Calculated properties

Crystal & Case & Theory & Remark & A_iso(¹⁷⁷Hf) [MHz] & ¹⁷⁷Hf anisotropic hyperfine parameter b (A∥ = a + 2b) [MHz] \\
\hline
monoclinic hafnia & complex of Sc replacing Hf and Ta replacing Hf, charge +1, spin 1/2, about C1 symmetry, nucleus: Hf with 7 O at 2.04 to 2.24 Å, 2.24 Å from the atom with the most spin & DD-PBE0 on HSE06 geometries & the isotropic part lacks core polarization & -13.8 & -0.64 \\